Calculated properties

## Rh4AlSi3 [R3]
r²SCAN results
ε_1 at 633 nm: 9.3
Im(ε) at 633 nm: 12

## TaNi4Rh [F-43m]
r²SCAN results
bulk modulus B_0: 254 GPa

## CaLa2Ag [Immm]
r²SCAN results
bandwidth of hyperbolic dispersion: 0.00 eV
average imaginary part of the interband relative permittivity (800–2500 nm): 46

## Tl2ZnSe4 [I-4]
HSE06 results
theoretical bandgap: 1.00 eV